Computed values

crystal & symmetry & method & result \\
\hline
trigonal VReP2 & P-3m1 & r²SCAN & basal-plane ρλ 11.42 10⁻¹⁶ Ω m²; ρ × λ parallel to the c axis 11.29 10⁻¹⁶ Ω m² \\
YZnCuSi2 & I-4m2 & GGA-PBEsol & basal-plane ρλ 20.30 10⁻¹⁶ Ω m²; ρ × λ parallel to the c axis 15.85 10⁻¹⁶ Ω m²; ν_VRH 0.293; polycrystalline longitudinal sound velocity 5.684 km/s; polycrystalline transverse sound velocity 3.074 km/s; ΘD (elastic) 406.2 K \\